DFT results

O3 adsorbed on Ir(111) precovered with 7.8 Cl per nm², 1.03 nm² cell
functional: rev-vdW-DF2
remark: an adsorbed state may be short-lived; only a state on top of the layer, and a chemisorbed one may have been missed; it may split as it lands; the search may have missed a lower arrangement of the layer
longest O-O bond length in the adsorbate: 1.29 Å